According to r2SCAN+rVV10, W3LiSi6 (P4/nmm) (remark: the magnetic order is undecided) has a maximum on-site magnetic moment of 0.26 μB, a saturation magnetic polarisation J_s of 0.00 T, an abs((N_↑ − N_↓)/(N_↑ + N_↓)) at E_F of 0.00 % and an energy gain of the FM state over the most stable alternative spin configuration of -3 meV per magnetic atom.
According to r2SCAN, MnZrSi (P4/nmm) has a maximum on-site magnetic moment of 3.12 μB, a saturation magnetic polarisation J_s of 0.00 T, an abs((N_↑ − N_↓)/(N_↑ + N_↓)) at E_F of 0.00 % and an energy gain of the FM state over the most stable alternative spin configuration of -29 meV per magnetic atom.
According to r2SCAN+rVV10, PaBaN2 (P4/nmm) (remark: the magnetic order is undecided) has a maximum on-site magnetic moment of 0.36 μB, a saturation magnetic polarisation J_s of 0.12 T, an abs((N_↑ − N_↓)/(N_↑ + N_↓)) at E_F of 65 % and an energy gain of the FM state over the most stable alternative spin configuration of 2 meV per magnetic atom.
According to r2SCAN+U+rVV10, Cu2BiO3 (P2_1/m) has a maximum on-site magnetic moment of 0.65 μB, a saturation magnetic polarisation J_s of 0.00 T and an energy gain of the FM state over the most stable alternative spin configuration of -2 meV per magnetic atom.